When gaseous TiCl (name: titanium monochloride) is calculated with r2SCAN-D4//ωB97X-D3(BJ), the vertical ionization energy is 7.24 eV.
When the band of the umbrella of GeH3 bonded to Ge (one mode per cell) at the reacting site before the step GeH3* → GeH* + H2(g) (at two bonded surface atoms (Ge-GeH3 and Ge-H)) on otherwise H-passivated (110) surface of Si (in-plane cell area of 1.3 nm²) is calculated with rev-vdW-DF2, the harmonic wavenumber is 749 cm-1.
We ran r2SCAN + Landauer transport on Al segregated at the fcc Ir Σ5 (210)[001] symmetric tilt GB (Ir-site substitution, solute areal density 1.21 nm⁻²) (remark: this method missed its lab check on pure metals' clean boundaries; may not be converged) and found that its specific resistance added to the clean boundary's is 0.116 fΩ m², its specific resistance is 0.572 fΩ m², its mean electron reflection probability is 54.0 % and its Landauer conductance per area is 0.9441 ×10¹⁵ S/m².
When an O atom (neighbours Ga at 1.87 Å (which has 4 O), Zn at 1.96 Å (4 O), Zn at 2.14 Å (4 O), Ga at 2.24 Å (5 O)) in amorphous InGaZnO4 (defect-free, quenched sample 6, 1 eV broadening, energy scale calibrated to ZnO's measured peak) is calculated with LAK with a full core hole on r2SCAN geometries (remark: such values missed their lab check; a learned potential made the glass), the onset of the O K-edge absorption (where the cross-section reaches 0.25 Mb) is 532.40 eV, the centroid of the O K-edge absorption (over 528 to 548 eV) is 538.25 eV, the peak energy of the O K-edge absorption (1st of 2 peaks) is 534.5 eV and the peak energy of the O K-edge absorption (2nd of 2 peaks) is 544.2 eV.
When Si-doped InP (F-43m, 3.1×10²⁰ cm⁻³, 1.56% of In sites substituted) (periodic doping, neutral charge state, lattice vectors held at pristine r2SCAN+rVV10 values, SOC off) is calculated with DFT (r2SCAN) (remark: not checked against measurements), the dopant scattering potential for electrons (rms matrix element times cell volume, between states 0.93 Å⁻¹ apart and 0.88 eV from the band edge) is 190 eV Å³.
When an In atom (bonded to 6 O; to 5 O without the defect; 2.66 Å from the defect) at interstitial H (charge -1; as a hydroxyl; nearest metals Ga at 2.4 Å, In at 2.7 Å, In at 2.8 Å, Ga at 3.1 Å and Zn at 3.4 Å) in amorphous In-Ga-Zn oxide (In:Ga:Zn = 1:3:2) is calculated with LAK on r2SCAN geometries (remark: such values missed their lab check, which had only other elements; a learned potential made the glass; metals trap two of the electrons, and in HSE06 such forms are almost never as stable as charge +1), the quadrupole coupling C_Q of ¹¹⁵In is -119 MHz.
We ran transition-state theory with Eckart tunneling on r2SCAN-D4//ωB97X-D3(BJ) on the gas-phase silylation IrCp(CO)2 + SiH4 → Ir(SiH3)(CO)2 + CpH (remark: not checked against measurements; a lower saddle may exist) and found that its log10 of the rate constant in cm³ molecule⁻¹ s⁻¹ (100 °C, high-pressure limit) is -29.0, its log10 of the rate constant in cm³ molecule⁻¹ s⁻¹ (200 °C, high-pressure limit) is -25.7, its log10 of the rate constant in cm³ molecule⁻¹ s⁻¹ (300 °C, high-pressure limit) is -23.5 and its log10 of the rate constant in cm³ molecule⁻¹ s⁻¹ (400 °C, high-pressure limit) is -22.0.
When the B_Si–V_O pair in alpha-quartz silica [P3_221] (lowest-energy configuration for each charge state) is calculated with hybrid DFT (HSE06) (remark: its two charges lie on unlike sites or axes; not checked against measurements), the transition level above valence band (+1/0) is 4.69 eV, the pressure coefficient of the transition level's height above the valence band (+1/0) is 22 meV/GPa and the pressure coefficient of the transition level's depth below the conduction band (+1/0) is 83 meV/GPa.
We ran RPBE//rev-vdW-DF2 on the reaction Rh(CH2CHCHCH2)(Cp)* → Rh(Cp)* + CH2CHCHCH2* on Rh(111) (remark: DFT didn't follow the whole path) and found that its activation barrier from the adsorbed reactant is 0.57 eV and its energy of the transition state relative to the gas-phase reactant is 0.00 eV.
We ran rev-vdW-DF2 on H adatom overlayer on Al-terminated CuAl2(001) (θ phase) (in-plane cell area 1.46 nm²) (remark: not checked against measurements) and found that its mean formation energy per adsorbate (0.7 per nm², against H2(g)) is -0.09 eV, its mean formation energy per adsorbate (2.7 per nm², against H2(g)) is -0.11 eV, its mean formation energy per adsorbate (5.5 per nm², against H2(g)) is -0.11 eV, its mean formation energy per adsorbate (8.2 per nm², against H2(g)) is -0.11 eV, its mean formation energy per adsorbate (10.9 per nm², against H2(g)) is -0.11 eV and its mean formation energy per adsorbate (19.2 per nm², against H2(g)) is -0.06 eV.
When the aqueous cleavage of the Si-N bond of Si(NH2)2-NH in the ring Si(NH2)2NH(SiH2NH) (a cluster model of silicon nitride) by acid hydrolysis with H3O⁺ (3 further explicit waters, etchant at 1 mol/L, associative path) is calculated with ωB97M-V/SMD//B3LYP-D4 (remark: this method missed its lab check; the change with temperature is unreliable; probably overstates the barrier, as another protonated group would leave first; ωB97M-V's Si-N barriers are far below those from measured etch rates), the Gibbs energy barrier at 80 °C (largest rise from the reactants or any minimum reached first) is 24.2 kJ/mol, the log10 of the Eyring rate per bond in s⁻¹ (80 °C, 1 mol/L of etchant) is 9.3, the Gibbs energy barrier at 160 °C (largest rise from the reactants or any minimum reached first) is 29.8 kJ/mol and the log10 of the Eyring rate per bond in s⁻¹ (160 °C, 1 mol/L of etchant) is 9.4.
When an isolated neutral Rb–Sr atom pair (lowest potential curve found, separated-atom asymptote set to zero) is calculated with scalar-relativistic ωB97M-V (remark: not checked against measurements), the interaction energy (0.7 Å apart) is 707.9 eV, the interaction energy (0.8 Å apart) is 449.8 eV, the interaction energy (0.9 Å apart) is 299.7 eV, the interaction energy (1 Å apart) is 204.8 eV, the interaction energy (1.1 Å apart) is 142.9 eV and the interaction energy (1.2 Å apart) is 101.2 eV.
We ran ωB97M-V/SMD//B3LYP-D4 on the second transition state in the aqueous cleavage of the Si-N bond of Si(OSiH3)(NH2)2-NHSiH3 (a cluster model of silicon oxynitride) by HF2⁻ (3 further explicit waters, etchant at 1 mol/L, associative path; at this point: H transfer) and found that its Si-N Wiberg bond order (bond to the leaving group) is 0.51, its intrinsic atomic orbital charge on the central Si is 1.81 e and its intrinsic atomic orbital charge on the leaving N is -1.04 e.
When gaseous SiH3(iPr) is calculated with PBE0-D3(BJ), the dipole moment is 0.90 D, the HOMO energy is -8.12 eV, the computed HOMO-LUMO gap is 7.92 eV, the zero-point energy is 309.8 kJ/mol, the standard entropy at 298 K is 327 J/(mol K) and the harmonic wavenumber of the strongest infrared band is 2205 cm-1.
We ran DFT (r2SCAN) on an O atom (bonded to 2 In and 2 Zn at 2.05 to 2.20 Å) in amorphous In-Zn mixed oxide with a molar In-to-Zn ratio of 1:2 (sample 2, generated by quenching, no defect introduced) (remark: such values missed their lab check; a learned potential made the glass) and found that its quadrupole coupling C_Q of ¹⁷O is 2.97 MHz and its field-gradient asymmetry η is 0.45.
We ran RPBE-D3//r2SCAN+rVV10 on a chlorotrimethylsilane molecule adsorbed on the clean (10-10) face of GaN (coverage 1.01 per nm², reacted: split into SiC2H6Cl (on Ga and N) and CH3 (on Ga), 1 Si-C bond opened) (remark: not checked against measurements; other products may be lower) and found that its reactive adsorption energy from the gas (negative if exothermic) is -2.42 eV.